According to DFT-PBEsol, PtNi3Ge2Si2 [P4mm, No. 99] ((001) in-plane biaxial strain of -3%) has a mean density of states in a window of roughly ±0.2 eV centred on EF of 0.322 states/eV per atom. According to DFT-PBE, B8 AlP has a mean density of states in a window of roughly ±0.2 eV centred on EF of 0.166 states/eV per atom and a Fermi velocity averaged over the Fermi surface of 5.766 10⁵ m/s. According to DFT (LDA), Mo2Co [Fm-3m, No. 225] (at 6 GPa) has a mean density of states in a window of roughly ±0.2 eV centred on EF of 1.185 states/eV per atom. At the DFT-PBEsol level, ZrTaGe2 [Pmmm, No. 47] (in the ZrTaSi2 lattice) shows a mean density of states in a window of roughly ±0.2 eV centred on EF of 0.500 states/eV per atom. At the DFT-PBEsol level, ZrNbN2 [P4/mmm, No. 123] ((001) in-plane biaxial strain of -1.5%) shows a mean density of states in a window of roughly ±0.2 eV centred on EF of 0.405 states/eV per atom, a Fermi velocity averaged over the Fermi surface of 8.994 10⁵ m/s, an E(ε) − E(0) of 12.68 meV per atom and a mean biaxial stress (tension positive) of -12.01 GPa. At the r²SCAN+rVV10 level, Ge3C [C2/m, No. 12] ((010) in-plane biaxial strain of +2%) shows a mean density of states in a window of roughly ±0.2 eV centred on EF of 0.055 states/eV per atom. According to LAK, SbAgSn2Al2 [P-6m2] (at 6 GPa) (remark: doubtful) has a mean density of states in a window of roughly ±0.2 eV centred on EF of 0.337 states/eV per atom. At the optB88-vdW level, Pb2SnNbO6 [P4/mmm, No. 123] shows a mean density of states in a window of roughly ±0.2 eV centred on EF of 0.443 states/eV per atom.